## monoclinic ordered Sn$_{0.5}$GeSi$_{1.5}$N$_{4}$ (C2, #5), (001) in-plane biaxial strain of +2%, no out-of-plane cell relaxation
PBEsol results
remark: doubtful
hole effective mass m$_{h}$* harmonically averaged over directions: 1.415 m0

## cubic O$_{2}$Ti (Fd-3m, #227), -2.4% (001) biaxial strain
GFN1-xTB (tight binding) results
remark: doubtful
hole effective mass m$_{h}$* harmonically averaged over directions: 2.213 m0
experimental value: unstrained O2Ti (anatase, I41/amd): hole mass = 0.8 m_e (298 K)

## tetragonal Ba$_{2}$O$_{6}$PbTi (P4mm, #99)
r2SCAN results
remark: doubtful
hole effective mass m$_{h}$* harmonically averaged over directions: 1.181 m0

## tetragonal ordered Na$_{0.5}$Li$_{0.5}$I$_{3}$O$_{8}$ (P-4, #81), 10 GPa
r2SCAN results
remark: doubtful
hole effective mass m$_{h}$* harmonically averaged over directions: 1.552 m0

## KSrBr3 (P4/mbm)
r2SCAN results
remark: doubtful
hole effective mass m$_{h}$* harmonically averaged over directions: 1.506 m0

## rhombohedral GaInO$_{3}$ (R32, #155)
PBEsol results
remark: doubtful
hole effective mass m$_{h}$* harmonically averaged over directions: 2.448 m0

## cubic pyrochlore O$_{7}$Pb$_{2}$Ta$_{2}$, 6 GPa
AM05 results
hole effective mass m$_{h}$* harmonically averaged over directions: 1.798 m0

## GeZr2TiO8 (C2/m), on the lattice of HfZr2TiO8
PBE results
hole effective mass m$_{h}$* harmonically averaged over directions: 1.970 m0

## rhombohedral ordered Ti$_{0.5}$Zr$_{0.5}$O$_{2}$ (R-3m, #166), 20 GPa
LAK results
hole effective mass m$_{h}$* harmonically averaged over directions: 0.741 m0

## ZrO2 (Pca21)
PBEsol results
hole effective mass m$_{h}$* harmonically averaged over directions: 1.929 m0

## cubic O$_{6}$Pb$_{2}$ScTa
PBE results
remark: doubtful
hole effective mass m$_{h}$* harmonically averaged over directions: 0.763 m0

## monoclinic Li$_{2}$P$_{3}$ (C2/m, #12)
PBE+D3(BJ) results
hole effective mass m$_{h}$* harmonically averaged over directions: 0.749 m0

## tetragonal ordered PbTi$_{0.5}$Zr$_{0.5}$O$_{3}$ (P4/mmm, #123)
r2SCAN results
hole effective mass m$_{h}$* harmonically averaged over directions: 0.474 m0

## ScIn3O6 (P-3m1)
PBEsol results
remark: doubtful
hole effective mass m$_{h}$* harmonically averaged over directions: 2.453 m0

## cubic perovskite O$_{3}$SrTi, -1% uniaxial deformation along [110]
PW91 results
remark: doubtful
hole effective mass m$_{h}$* harmonically averaged over directions: 1.181 m0

## vacancy-ordered double perovskite Cl$_{6}$Rb$_{2}$Te (Fm-3m, #225), -3.6% (001) biaxial strain
GLLB-SC results
hole effective mass m$_{h}$* harmonically averaged over directions: 1.885 m0